DFT results

Au$_{2}$CuAg (Pmm2) was studied in GGA-PBEsol, where its frequency of the lowest Γ-point optical mode (negative values denote imaginary frequencies) equals 58.41 1/cm, its total EPC strength λ equals 0.198 and its 300 K electron mean free path equals 27.50 nm.

PbCsCO$_{3}$F (P$\bar{6}$m2) (+1.5% isotropic strain within the (0001) plane) was studied in DFT-LDA, where its frequency of the lowest Γ-point optical mode (negative values denote imaginary frequencies) equals 70.19 1/cm.

Within PET-MAD-S 1.6 (machine-learned potential), Zn$_{2}$Cd$_{2}$MgO$_{5}$ (R3m) is found to have a frequency of the lowest Γ-point optical mode (negative values denote imaginary frequencies) of 35.17 1/cm, an average κ$_{L}$ at 300 K of 14.17 W/m·K, a phonon thermal conductivity perpendicular to the c-axis at 300 K of 18.17 W/m·K and a mean κ$_{lat}$ of the monoisotopic crystal at T = 300 K of 15.03 W/m·K.

HgLiBr$_{3}$ (C2/m) (under biaxial strain of +1% in the (001) plane, other dimensions fixed) was studied in HSE06+D3(BJ), where its frequency of the lowest Γ-point optical mode (negative values denote imaginary frequencies) equals 15.87 1/cm.

W$_{2}$InScN$_{6}$ (Pm) (-1% isotropic strain within the (100) plane) was studied in HSE, where its frequency of the lowest Γ-point optical mode (negative values denote imaginary frequencies) equals 58.52 1/cm.

Pt$_{2}$ZnSi$_{2}$ (C2/m) was studied in MACE-MPA-0 (machine-learned potential), where its frequency of the lowest Γ-point optical mode (negative values denote imaginary frequencies) equals 42.17 1/cm.

MgI$_{2}$ (R$\bar{3}$m) was studied in r2SCAN+D3(BJ), where its frequency of the lowest Γ-point optical mode (negative values denote imaginary frequencies) equals 65.06 1/cm.

In4S2Te3Se (P1) (+1% biaxial strain in the (010) plane) was studied in HSE, where its frequency of the lowest Γ-point optical mode (negative values denote imaginary frequencies) equals 35.20 1/cm.

Within GGA-PBEsol, TiNbAu (P4/nmm) (+2.4% uniaxial strain along [100]) is found to have a frequency of the lowest Γ-point optical mode (negative values denote imaginary frequencies) of 80.85 1/cm.

Within PET-OMat-S (machine-learned potential), Zn$_{4}$Se$_{3}$Te (R3m) is found to have a frequency of the lowest Γ-point optical mode (negative values denote imaginary frequencies) of 36.30 1/cm.

TaLiNa$_{2}$S$_{4}$ (P$\bar{4}$2m) was studied in HSE, where its frequency of the lowest Γ-point optical mode (negative values denote imaginary frequencies) equals 47.43 1/cm.

PdPt5Cu2 (I4/mmm) was studied in EAM (force field), where its frequency of the lowest Γ-point optical mode (negative values denote imaginary frequencies) equals 68.62 1/cm.

Se (C2/m) was studied in r2SCAN+D3(BJ), where its frequency of the lowest Γ-point optical mode (negative values denote imaginary frequencies) equals -48.53 1/cm.

BeK$_{2}$O$_{2}$ (I4/mmm) was studied in MACE-MPA-0 (machine-learned potential), where its frequency of the lowest Γ-point optical mode (negative values denote imaginary frequencies) equals 74.15 1/cm.

Within r²SCAN, In$_{2}$Ir$_{3}$CoZr$_{2}$ (C222) (+2% isotropic strain within the (010) plane) is found to have a frequency of the lowest Γ-point optical mode (negative values denote imaginary frequencies) of 47.79 1/cm.

Cu3Au-type SnNi$_{3}$ (under biaxial strain of +3% in the (001) plane, other dimensions fixed) was studied in HSE12, where its frequency of the lowest Γ-point optical mode (negative values denote imaginary frequencies) equals 120.7 1/cm.

Within GGA-PBEsol, RhCu2Al (F-43m) is found to have a frequency of the lowest Γ-point optical mode (negative values denote imaginary frequencies) of 161.8 1/cm.

Within PET-OMat-S (machine-learned potential), GaGeO3 (P-31m) is found to have a frequency of the lowest Γ-point optical mode (negative values denote imaginary frequencies) of 148.1 1/cm, an average κ$_{L}$ at 300 K of 25.51 W/m·K, a phonon thermal conductivity perpendicular to the c-axis at 300 K of 30.48 W/m·K, a c-axis κ$_{lat}$ at 300 K of 15.56 W/m·K and a mean κ$_{lat}$ of the monoisotopic crystal at T = 300 K of 26.08 W/m·K.

Mg$_{4}$TeSe$_{3}$ (Pm$\bar{3}$m) (under biaxial strain of +2% in the (111) plane, other dimensions fixed) was studied in PET-OMat-S (machine-learned potential), where its frequency of the lowest Γ-point optical mode (negative values denote imaginary frequencies) equals 48.11 1/cm.

Within GGA-PBEsol, Pb$_{3}$Mg$_{2}$S$_{3}$Se$_{2}$ (R$\bar{3}$m) (-2% isotropic strain within the (10$\bar{1}$0) plane) is found to have a frequency of the lowest Γ-point optical mode (negative values denote imaginary frequencies) of 37.61 1/cm.

AlGa$_{3}$Sb$_{4}$ (Amm2) was studied in SOGGA, where its frequency of the lowest Γ-point optical mode (negative values denote imaginary frequencies) equals 37.31 1/cm.

Co$_{2}$N (Pnnm) (+2.4% isotropic strain within the (001) plane) was studied in GGA-PBEsol, where its frequency of the lowest Γ-point optical mode (negative values denote imaginary frequencies) equals 95.17 1/cm.

Pd$_{2}$In$_{4}$MgSr (Immm) was studied in GGA-PBEsol, where its frequency of the lowest Γ-point optical mode (negative values denote imaginary frequencies) equals 66.13 1/cm.

Within r²SCAN, Y$_{2}$N (R$\bar{3}$m) is found to have a frequency of the lowest Γ-point optical mode (negative values denote imaginary frequencies) of 32.91 1/cm.